Computed values

## Si vacancy decorated with 3 H near the a-SiO$_2$/a-InGaZnO$_4$ heterointerface, within non-crystalline SiO$_2$, 1.8 Å from interface no. 1
r2SCAN results
remark: one site in one model; this method missed its lab check
bond length O-H (q = +1): 1.003 Å
harmonic O-H stretching-mode wavenumber (q = +1): 2899 1/cm
anharmonically corrected O-H stretching frequency, q = +1: 2420 1/cm
harmonic ω(O-D) at charge state +1: 2111 1/cm
O-D stretch frequency including anharmonicity, defect charge +1: 1864 1/cm

## an O dangling bond (backed by two Hf) with added H near the interface of amorphous HfO2 on monolayer MoS2, 1.4 Å into the amorphous HfO2 from interface 2
r2SCAN+rVV10 results
remark: one site in one model; this method missed its lab check
bond length O-H (q = 0): 0.965 Å
harmonic O-H stretching-mode wavenumber (q = 0): 3764 1/cm
anharmonically corrected O-H stretching frequency, q = 0: 3587 1/cm
harmonic ω(O-D) at charge state 0: 2740 1/cm
O-D stretch frequency including anharmonicity, defect charge 0: 2646 1/cm

## O vacancy plus added NH near the interface between amorphous HfO$_2$ and the amorphous In$_2$O$_3$ beneath it, within non-crystalline HfO$_2$, 1.0 Å from interface no. 1
r2SCAN results
remark: one site in one model; the passivant doesn't stay bonded at the defect; the defect moves or rebonds away from this site; its depth differs with its charge; this method missed its lab check
bond length O-H (q = +6): 0.966 Å
harmonic O-H stretching-mode wavenumber (q = +6): 3738 1/cm
anharmonically corrected O-H stretching frequency, q = +6: 3554 1/cm
harmonic ω(O-D) at charge state +6: 2722 1/cm
O-D stretch frequency including anharmonicity, defect charge +6: 2623 1/cm